Simulation summary

When interstitial O near the a-HfO$_{2}$/a-In$_{2}$O$_{3}$ interface (site in a-HfO$_{2}$ at 3.1 Å from interface no. 1, coordinated by 3 Hf in the 0 state and by 3 Hf in the -2 state) is calculated with r2SCAN meta-GGA (remark: one site in one model; shallow levels aren't counted; includes a wider rearrangement of the stack; the defect moves or rebonds away from this site; its depth differs with its charge), the q(E$_{F}$ = E$_{VBM}$), a-In$_{2}$O$_{3}$ is 0.00 e and the thermodynamically stable charge state for E$_{F}$ at the a-In$_{2}$O$_{3}$ CBM is -2 e.